Computed values

Y4TeSSe4 (Cm) by HSE06 -> excess enthalpy over a mechanical mixture of C2/m Y2SSe2 and C2/m Y2TeSe2 -1.410 meV/atom